diamond cubic Si, Pt-In pair (Pt_Si–In_Si), total magnetization (μB): 1 for q = 0, 0 for q = -1 by DD-r2SCAN → ε(0/-) − E_v 0.72 eV, E_c − ε(0/-) 0.43 eV